## BeCu2GeS4 [I-4], -1.5% biaxial strain in the (001) plane
WC results
calculated band gap: 1.18 eV

## Pb2 Sn1 Te4 Zn1 [P4/mmm, #123]
WC results
calculated band gap: 0.00 eV

## Cs1 I6 Mn1 Sc1 [P312, #149]
B1WC results
calculated band gap: 3.11 eV

## Ba1 Sn2 Te3 [P$\bar{3}$m1, #164], -1.2% strain applied along the [0001] axis
HSE06 results
calculated band gap: 0.96 eV

## Co2 Fe2 Ni2 Pd1 [Cm, #8], R3m chemical order, 0% hetero-pairs
r2SCAN results
calculated band gap: 0.00 eV

## Al2SiO5 [Pnnm]
HSE06 results
calculated band gap: 6.86 eV
experimental value: band gap = 9.2 eV (andalusite, 300 K, normal-incidence specular reflectance)

## cubic LaAlO$_3$, +2% (001) biaxial strain
PBEsol results
calculated band gap: 3.10 eV
experimental value: unstrained LaAlO3 (perovskite): band gap = 5.6 eV (d-state bandgap)

## Cd1 Mg1 O4 Zn2 [Pm, #6], +2% (010) biaxial strain
PBEsol results
calculated band gap: 0.65 eV

## Se1 Sn2 Ta1 Te7 V1 [Pm, #6], pressure: 2 GPa
vdW-DF2 results
calculated band gap: 0.00 eV

## Pt3Ni2CuAl6 [Cmmm], -1.5% biaxial strain in the (001) plane
r2SCAN results
calculated band gap: 0.00 eV

## Cl1 Cu1 La1 O7 Sb2 [P4/mmm, #123], pressure: 6 GPa
PBEsol results
calculated band gap: 0.00 eV

## AgCuHgGeS4 [I-4], -3% uniaxial strain along [100]
sX-LDA results
calculated band gap: 1.11 eV